DFT results

Within TPSS, HfTi₃Si₄ (Pm) is found to have a density of states within about 0.2 eV of the Fermi energy of 0.294 states/eV per atom. ZrAl (P4/mmm) was studied in r²SCAN, where its density of states within about 0.2 eV of the Fermi energy equals 0.682 states/eV per atom, its mean magnitude of the group velocity on the Fermi surface equals 5.270 10⁵ m/s, its shear modulus (VRH average) equals 60.82 GPa, its Hill-averaged Young's modulus equals 153.9 GPa, its elastic tensor component C11 equals 171.3 GPa and its elastic tensor component C12 equals 80.26 GPa. ZrNbAu₂ (Amm2) was studied in GGA-PBEsol, where its density of states within about 0.2 eV of the Fermi energy equals 1.092 states/eV per atom and its mean magnitude of the group velocity on the Fermi surface equals 2.786 10⁵ m/s. Within revPBE, RuNiAl₂ (P4/mmm) (sheared by +1.5% between the [100] and [001] axes) is found to have a density of states within about 0.2 eV of the Fermi energy of 0.344 states/eV per atom and a mean magnitude of the group velocity on the Fermi surface of 5.324 10⁵ m/s.